Computed values

Crystal & Case & Theory & Remark & Result \\
\hline
β-Si$_{3}$N$_{4}$(0001) (6.0 NH$_{2}$/nm², 6.0 NH/nm²) & N atom (in C2H10N3Si; bonded to H, N and Si) of the adsorbed product of the step N-SiH(NMe2)2* + N2H4 → N-SiH(NMe2)(NHNH2)* + HNMe2 (earlier: SiH(NMe2)3 binds at N-H and loses NMe2 as HNMe2), surface coverage 0.67 nm⁻² & HSE06 ΔSCF on r2SCAN+rVV10 geometries & its lab check passed, but had no case like this; the product may have lower forms & N 1s core-level binding energy (CLBE, from the surface's pre-adsorption vacuum level, aligned to one measured peak) 403.22 eV; N 1s relative binding energy (substrate line set to zero) 2.79 eV \\
NH$_{2}$ on hydroxylated α-Al$_{2}$O$_{3}$ (0001) with 5.1 on-top OH and 5.1 bridging OH groups per nm² & adsorbed as the whole molecule, 0.73 per square nanometre & rev-vdW-DF2//r2SCAN+rVV10 & not checked against measurements; at best metastable, as a reacted form is lower in r2SCAN+rVV10; a bond of the surface opens & binding energy to the surface (negative if bound) -1.02 eV \\
beta-Ga$_{2}$O$_{3}$ & tin–lithium complex (SnGa–LiGa), q = 0, S = 1/2, 6-fold and 6-fold coordinated Ga sites with mean O–Ga distances of 2.00 and 2.00 Å, approximate C1 symmetry & PBEsol on HSE06 geometries & - & total spin population on the Ga atoms -0.01 electrons; total spin population on the Li atoms 0.00 electrons; total spin population on the O atoms 1.01 electrons; total spin population on the Sn atoms 0.00 electrons \\
(111)-oriented bixbyite Y$_{2}$O$_{3}$ with a clean surface & reaction YCl3* + NH3(g) → YCl3(NH3)* at a top Y atom (originally bonded to 5 O), lateral cell area of 1.94 nm² & HSE06-D3(BJ)//r2SCAN+rVV10 & not checked against measurements; a state may be metastable & reaction energy of the ligand's uptake -0.27 eV \\